First-principles data

Calculations on rhombohedral In₃Ga₂B₂P₇ (R3m, rhombohedral) with GFN1-xTB (tight binding) yield a volume of 21.1 Å³/atom.
Calculations on cubic NaLaAuAs (F4̄3m, cubic) with SCAN yield a volume of 24.0 Å³/atom.
With HSE06, we obtain for Mg2Sc2Ni (I4/mmm) (+2% biaxial strain in the (001) plane) a volume of 20.5 Å³/atom.
Calculations on hexagonal WPt₅ (P6̄2m, hexagonal) (external pressure of 1.5 GPa) with OFR2 yield a volume of 15.0 Å³/atom.
Calculations on Pt4Au (I4/m) with PBEsol yield a volume of 15.4 Å³/atom.
Calculations on LaPtGe2Sn (I4mm) with SevenNet-l3i5 (machine-learned potential) yield a volume of 22.6 Å³/atom.
With PET-OMat-S (machine-learned potential), we obtain for LuScB2O6 (R-3) (+0.5% uniaxial strain along [0001]) a volume of 10.8 Å³/atom.
With LDA, we obtain for cubic ScCo₄Au (F4̄3m, cubic) a volume of 12.4 Å³/atom.